Simulation summary

TlLi2NaTe3 (P4/mmm) by DFT (PBEsol) => mean atomic volume 31.7 Å^3/atom
TiMg2GeO6 (R3) by DFT-LDA => mean atomic volume 9.8 Å^3/atom